Computed values

We ran SG4 on BaScAgTeSe₂ (space group No. 36) and found that its computed VBM–CBM gap is 0.6 eV.

When Co₄GeSi (space group No. 123) is calculated with LDA, the computed VBM–CBM gap is 0.0 eV.

We ran HISS on delta-WN (space group P-6m2) (+0.75% shear strain between [0001] and [1-100]) and found that its computed VBM–CBM gap is 0.0 eV.

When Sc₂MoAl₂Ga (space group No. 12) (applied [010]–[100] shear of +1.8%) is calculated with HSE, the computed VBM–CBM gap is 0.0 eV.